When the band of the antisymmetric C-H stretch of CH3 bonded to N (the lower in wavenumber of 2 such; 2 modes per cell) at the reacting site after the step SiMe3(NMe2) → SiMe3* + NMe2* on bare α-quartz SiO2(0001), closed by siloxane bridges (1.4 nm² cell) is calculated with rev-vdW-DF2 (remark: the product may have lower forms), the mean bond length ⟨r⟩ of the stretching bonds is 1.106 Å.